Formula	System	Theory	Remark	Result
0.25 ML O(fcc)/Ir(111)-(2×2)	surface Ir atom (bonded to H and 9 Ir; 1.2 Å below the adsorbate-free surface's top heavy atom) beside reacted HCHO (split into CHO (on Ir and O) and H (on Ir)), coverage 0.98 per nm²	PBEsol ΔSCF on r²SCAN+rVV10 geometries	other products may be lower	core-level Ir 4f7/2 binding energy (from the Fermi level, calibrated to one measured line) 60.65 eV; core-level Ir 4f7/2 binding-energy shift (relative to the substrate's own line) -0.16 eV
Be-doped InAs (F-43m, 6.25% of In sites substituted, 1.1×10²¹ cm⁻³)	periodic array of neutral dopants, at the undoped r2SCAN+rVV10 lattice, no spin-orbit coupling	HSE06 on r²SCAN geometries	not checked against measurements	shift of the valence band edge on doping (aligned at the host's cores) 0.090 eV; spectral weight kept by the valence band edge 96 %; share of the valence band edge on Be 0.7 %; shift of the conduction band edge on doping (aligned at the host's cores) 0.123 eV; spectral weight kept by the conduction band edge 99 %; share of the conduction band edge on Be 2.2 %
O_i in a-In2O3	at a site where it rests at charge 0 as a peroxide ion, with O bonded to In at 2.16 Å, In at 2.22 Å, and O bonded to In at 2.11 Å, In at 2.33 Å, In at 2.53 Å	DD-PBE0	a learned potential made the glass; not checked against measurements, and a related check on crystals missed; a single hole may be bound too weakly; one site in one model	effective correlation energy U -0.72 eV
N2O adsorbed on Si(100)-(2×1), with one OH and one H on each dimer, and every OH on the same side of the row	coverage 0.85 per nm², reacted: split into N2 (unbound) and O (on Si), 1 N-O bond opened	r²SCAN+rVV10	not checked against measurements; other products may be lower	reactive adsorption energy from the gas (negative if exothermic) -4.93 eV
the gas-phase reaction SiCl3N(CH3)2 → CH3NCH2 + SiHCl3	-	PBE0-D3(BJ)	not checked against measurements	reaction enthalpy at 298 K 176.5 kJ/mol; reaction entropy at 298 K and 1 bar 162 J/(mol K)
gas-phase reaction Ru(C2H4)(CO)4 → Ru(CO)4 + C2H4	-	ωB97M-V//PBE0-D3(BJ)	this method missed its lab check	bond dissociation enthalpy at 298 K 125.6 kJ/mol; Gibbs energy of reaction at 298 K and 1 bar 75 kJ/mol; Gibbs energy of reaction at 500 K and 1 bar 40 kJ/mol; Gibbs energy of reaction at 700 K and 1 bar 5 kJ/mol
aqueous cleavage of the Hf-O bond of Hf(OH)3-OAl(OH)2(H2O) (a cluster model of doped or mixed HfO2) by H3PO4	3 further explicit waters, etchant at 1 mol/L, a path on which the metal first binds the new group	B3LYP-D4/C-PCM	this method missed its lab check; the metal has fewer neighbors than in many solids, so may react far more easily than its film; the metal may hold too few waters; ωB97M-V's barriers on metals are below measured ones; forms with a further bridge, which can be much lower, were left out	Gibbs energy rise at 25 °C (between the two points that set ωB97M-V's barrier) 51.8 kJ/mol
non-crystalline Al2O3 with 7.2 surface OH groups per square nanometer	reaction O-[C3H9Si]* + MoCp2H2 → O-MoH(C5H5)2* + [C3H9Si]H (MoCp2H2 = bis(cyclopentadienyl)dihydridomolybdenum) at a full inhibitor layer of (dimethylamino)trimethylsilane (bound by SiMe3(NMe2) + H* → SiC3H9* + C2H7N; 2.7 per nm²), 1.11 nm² cell, gas at 10 Pa	transition-state theory on rev-vdW-DF2//r²SCAN+rVV10	not checked against measurements; from a constrained structure, not a true saddle; one patch of a glass that a learned potential made; the slab has a lower form; with estimated vibrations	log10 of the net rate per site in s⁻¹, ignoring competing reactions (150 °C) -36.5; log10 of the net rate per site in s⁻¹, ignoring competing reactions (250 °C) -29.7; log10 of the net rate per site in s⁻¹, ignoring competing reactions (350 °C) -25.0
the reaction NH3* → NH2* + H* on Ru(0001) precovered with 1.3 (EtCp) per nm²	1.59 nm² cell	harmonic transition-state theory on r²SCAN+rVV10//rev-vdW-DF2	the same calculation in rev-vdW-DF2 missed its lab check on clean surfaces' barriers	log10 of the forward rate constant in s⁻¹ (200 °C) 1.2; log10 of the forward rate constant in s⁻¹ (300 °C) 3.3; log10 of the forward rate constant in s⁻¹ (400 °C) 4.7; log10 of the backward rate constant in s⁻¹ (300 °C, per site at unit coverages) 0.6
In-Ga-Zn oxide (amorphous, 1:3:2 metal atomic ratio)	H atom (neighbours Zn at 1.65 Å (which has 3 O), In at 2.16 Å (4 O); nearest O at 2.81 and 2.87 Å) at an O vacancy holding one H (charge 0; as H on metal; the missing O was bonded to 1 In, 1 Ga and 1 Zn; nearest metals Zn at 1.9 Å, In at 2.2 Å, Ga at 2.9 Å, Zn at 3.3 Å and Zn at 3.7 Å)	LAK on r²SCAN geometries	not checked against measurements; a learned potential made the glass; this form is never the stable one in HSE06	isotropic ¹H hyperfine coupling 91 MHz; principal ¹H hyperfine value (smallest in size) 88.0 MHz; principal ¹H hyperfine value (middle in size) 89.0 MHz; principal ¹H hyperfine value (largest in size) 98.0 MHz
free-standing (-111) slab of monoclinic (P21/c) HfO2 with 6 cation layers	bare, doped with 1 Ce for Hf per 44 Å² cell, dopants in the middle layers	one-shot HSE06 on r²SCAN+rVV10 orbitals and geometries	not checked against measurements	solution energy (taking up fluorite CeO2 and giving off monoclinic HfO2) 0.871 eV per Ce
missing oxygen atom in amorphous Ga-Zn oxide with an Ga-to-Zn atomic ratio of 2:1	168-atom sample no. 3, Fermi level at the conduction band minimum, against ½O2	r2SCAN meta-GGA	a learned potential made the glass; not checked against measurements	lowest formation energy plus long-range migration barrier (charge +2) 4.60 eV
In-Ga-Zn oxide (amorphous, 4:1:1 metal atomic ratio)	O atom (bonded to 2 In and 2 Ga; 3.95 Å from the defect) at an O vacancy (charge +2; the missing O was bonded to 3 In and 1 Ga; nearest metals In at 2.2 Å, Ga at 2.2 Å, In at 2.4 Å, In at 2.7 Å and Zn at 3.0 Å)	r2SCAN meta-GGA	such values missed their lab check; a learned potential made the glass; includes a lasting rearrangement of the glass	quadrupole coupling C_Q of ¹⁷O 4.18 MHz; field-gradient asymmetry η 0.66
O adsorbed on clean Cu(111), coverage 4.6 nm⁻²	0.66 nm² cell	r²SCAN+rVV10	from a provisional projection	mean O-Cu ICOHP (added O bonded to 3 Cu, in an fcc hollow) -2.58 eV; mean O-Cu bond order ICOBI (added O bonded to 3 Cu, in an fcc hollow) 0.31
InGaZnO4 in a low-density amorphous state at 5.53 g/cm³	O atom (bonded to 2 In and 2 Ga; 2.89 Å from the defect) at an O vacancy (charge +2; the missing O was bonded to 3 In and 1 Ga; nearest metals In at 1.7 Å, Ga at 2.5 Å, In at 2.5 Å, In at 2.6 Å and Zn at 3.0 Å)	r2SCAN meta-GGA	such values missed their lab check; a learned potential made the glass; includes a lasting rearrangement of the glass	quadrupole coupling C_Q of ¹⁷O 3.35 MHz; field-gradient asymmetry η 0.28
an isolated pair of neutral Cd and La atoms	lowest electronic state found, classical scattering by the repulsive part of the potential, by centre-of-mass energy	scalar-relativistic ωB97M-V	not checked against measurements	momentum-transfer cross section (at 100 eV) 5.61 Å²; momentum-transfer cross section (at 300 eV) 3.58 Å²; momentum-transfer cross section (at 1000 eV) 2.06 Å²; momentum-transfer cross section (at 3000 eV) 1.11 Å²
reaction TeHBr(g) → TeH(g) + Br(g)	-	ωB97M-V//ωB97X-D3(BJ)	not checked against measurements	bond dissociation energy at 0 K 1.93 eV
bare monoclinic HfO2(-111)	surface Hf atom (bonded to 6 O, and to N of the adsorbate; 1.1 Å below the adsorbate-free surface's top heavy atom) beside intact adsorbed SiMe2(NMe2)2, coverage 0.76 per nm²	PBEsol ΔSCF on r²SCAN+rVV10 geometries	its lab check passed, but had no case like this; at best metastable, as a reacted form is lower; less sure for a transition metal in a compound	core-level Hf 4f7/2 binding-energy shift (relative to the substrate's own line) 0.17 eV
bare NiSi(010), in the setting Pnma, whose b is the shortest axis	C atom (bonded to 3 H and C) of intact adsorbed HNEtMe, coverage 0.89 per nm²	PBEsol ΔSCF on r²SCAN+rVV10 geometries	its lab check passed, but had no case like this; the thin slab distorts; the surface is metastable, as it has a lower form; the hole is probably overscreened in this small cell	core-level C 1s binding energy (from the Fermi level, calibrated to one measured line) 285.80 eV
single H trapped at an O vacancy in amorphous In–Zn–O with an In:Zn cation ratio of 1:5	-	HSE06 hybrid DFT	a learned potential made the glass; not checked against measurements	standard deviation over sites of the reaction energy per H of filling the vacancy from H2 gas (charge 0 when empty and +1 when filled, Fermi level at the conduction band minimum) 0.32 eV; standard deviation over sites of the reaction energy per H of filling the vacancy from H2 gas (charge +2 when empty and +1 when filled, Fermi level at the conduction band minimum) 0.44 eV
reaction AlCl(OH2)(g) → Al(OH2)(g) + Cl(g)	-	PBE0-D3(BJ)//ωB97X-D3(BJ)	not checked against measurements; a structure keeps a stray imaginary mode	bond dissociation energy at 0 K 5.07 eV
Si dangling bond back-bonded to three O atoms near the interface of SiO2 on Si0.75Ge0.25(110) strained to Si	4.3 Å into the amorphous SiO2 from interface 2, total charge 0, reaction: Si• + H2 → Si-H + H	r2SCAN meta-GGA	one path at one site in one model; the reactants have a lower arrangement; the products have a lower arrangement; only H's modes are counted; the same calculation in HSE06 missed its lab check	zero-point correction to the forward barrier (with hydrogen) -0.134 eV; zero-point correction to the forward barrier (with deuterium) -0.095 eV; zero-point correction to the reverse barrier (with hydrogen) -0.065 eV; zero-point correction to the reverse barrier (with deuterium) -0.046 eV; zero-point correction to the reaction energy (with hydrogen) -0.069 eV; zero-point correction to the reaction energy (with deuterium) -0.049 eV
Fe_6 cluster on the clean Ti-terminated TiN(111) surface	unreacted with the surface	r²SCAN+rVV10	this method missed its lab check; the slab's magnetism may be an artefact; its magnetic state differs between methods	energy of the heaped or upright form less the flat-lying form 0.23 eV
reaction Ni(CH3CH(CH3)NCHCNCH(CH3)CH3)(iPr-dad)* → Ni(iPr-dad)* + CH3CH(CH3)NCHCNCH(CH3)CH3* on Si-terminated NiSi2(111)	iPr-dad: 1,4-diisopropyl-1,4-diazabutadiene	r²SCAN+rVV10//rev-vdW-DF2	this method puts whole depositions too far uphill	reaction energy (each species adsorbed separately) -0.71 eV